First-principles data

## InGaZnO<sub>4</sub> in R3m, magnesium on the indium site, sublattice concentration 1/4
r2SCAN meta-GGA results
substitution energy: -0.03 eV

## TaMo<sub>3</sub>Se<sub>7</sub>Te in P3m1, neutral antisite selenium on the molybdenum sublattice (site 2 of 3), supercell size: 36 atoms, reference: pure elements
r²SCAN+SOC results
remark: doubtful: it includes the strain energy of another functional's geometry
formation energy: 4.84 eV

## Hf<sub>4</sub>PtAu<sub>7</sub>Al<sub>4</sub> in Imm2, middle dopant pair
HSE06 hybrid DFT results
remark: doubtful: it includes the strain energy of another functional's geometry
interaction energy of the pair (negative for attraction): 0.178 eV

## Cu3Au-type TiIr<sub>3</sub>, tungsten on the titanium site, sublattice concentration 1/8
rVV10 results
density of states within about 0.4 eV of the Fermi level: 0.653 states/eV per atom

## Mn<sub>4</sub>CrO<sub>8</sub> in C2/m, neutral manganese vacancy defect (site 1 of 3), 26 atoms per supercell
HSE06 hybrid DFT results
remark: not the ground state
density of states within about 0.4 eV of the Fermi level: 0.011 states/eV per atom
net spin moment of the cell: 29 μB
largest spin moment on one atom: 4.271 μB

## Ag<sub>2</sub>CdSiSSe<sub>3</sub> in Cm, (010) slab, 12.2 Å slab
MS0 results
electron affinity: 4.40 eV

## eulytite (Bi<sub>4</sub>Si<sub>3</sub>O<sub>12</sub>), mercury on the bismuth site, sublattice concentration 1/8
r²SCAN+rVV10 results
net spin moment of the cell: 0.999 μB
largest spin moment on one atom: 0.072 μB

## Ba<sub>2</sub>SrLaRuZnO<sub>8</sub> in Amm2
HSE06 hybrid DFT results
computed band gap: 2.49 eV